DFT results

RPBE predicts that Mn at a (20-21)[1-210] STGB in hcp Ru (solute coverage 1.39 atoms/nm²) (remark: the same calculation in r2SCAN missed its lab check) has a segregation energy at the most stable site, relative to the most stable site in bulk Ru (negative = bound) of -0.22 eV.